DFT results

Calculations on [Ce(C4H4O6)(OH)(H2O)5] in water (distorted pentagonal bipyramidal, doublet, ligand bound by 1 carboxyl O, protonated at alcohol O ×2; ligand, in any protonation state: L-tartrate) with B3LYP-D4/C-PCM with no outer waters yield a bond distance between the cerium centre and the carboxyl O donor atom of 2.473 Å, a Ce–O(hydroxo) bond length of 2.196 Å, a r_min(Ce–O_water) of 2.575 Å and a length of the longest cerium–water bond of 2.635 Å.